Ag3InGa2Se6 [I-4] / r2SCAN+rVV10 / formation energy: -0.51 eV per atom
ZrTi2Ni [Cmcm], (011) surface, spin polarization neglected / r2SCAN / work function: 3.90 eV
RhAs [Pnma] / r2SCAN / phonon-limited resistivity at 300 K along the best direction: 40.69 μΩ cm
BaMgPb [P4/nmm] / r2SCAN / density: 5.99 g/cm³ / energy above competing phases: -88 meV/atom / cohesive energy: 2.83 eV/atom / states at Fermi level: 0.08 per eV per atom
PbPt2Te3 [P-3m1] / optB86b-vdW / calculated band gap: 0.00 eV
CuHg2InSe4 [I-42m], carriers: holes / HSE06 with spin-orbit coupling where it matters, at 300 K / density-of-states mass of the holes in HSE06: 0.51 mₑ
ZrTa2N [P4/nmm] / r2SCAN, for the best-conducting or the mean polarisation (remark: above a zero of ε1 at 2.24 eV that is too damped to count) / energy of the lowest plasmon for the best-conducting or the mean polarisation: 20.27 eV
Rh2O3 [R-3c] / PBE0 (remark: without LO-TO splitting) / highest zone-center phonon: 675 cm⁻¹
Sr2Au3Bi [P2_1/m], (100) surface / PBEsol / work function: 2.50 eV
Sc5Zr3N8 [R-3m] / PBEsol / resistivity at 300 K of a square wire 8 nm wide: 27.2 μΩ cm
Ca2Sn3O8 [C2/m], temperature: 300, mass of: Ca, mass: 87.6 / Boltzmann equation in r2SCAN, with Ca's mass set to 87.6 / share of the lattice thermal conductivity that is tunnelling between modes at 300 K by the Boltzmann equation in r2SCAN, with one element's mass changed: 2.56 % / share of the heat-carrying phonons' scattering that is by four-phonon collisions at 300 K by the Boltzmann equation in r2SCAN, with one element's mass changed: 3.3 % / free path beyond which half of the heat is carried at 300 K by the Boltzmann equation in r2SCAN, with one element's mass changed: 72.2 nm / lattice thermal conductivity along a at 300 K by the Boltzmann equation in r2SCAN, with one element's mass changed: 7.94 W/(m K) / lattice thermal conductivity along b at 300 K by the Boltzmann equation in r2SCAN, with one element's mass changed: 10.55 W/(m K) / lattice thermal conductivity along c at 300 K by the Boltzmann equation in r2SCAN, with one element's mass changed: 11.73 W/(m K)
ordered CaTe0.8Se0.2 [I-4m2] / HSEsol / volume: 36.4 Å³ per atom
DyCuSn2 [Cmcm] / r2SCAN (remark: 4f moments left out) / magnetic moment: 0.00 μB per atom
Ho3Cu4Sn4 [Immm] / r2SCAN / volume: 20.2 Å³ per atom
La2Al2Si3 [C2/m], temperature: 1200 / PET-MAD, by classical dynamics at 300 K / linear thermal expansion at 300 K in dynamics under a universal potential: 12.1 10⁻⁶/K
GdTeBr [Pmmn] / r2SCAN / formation energy: -1.86 eV per atom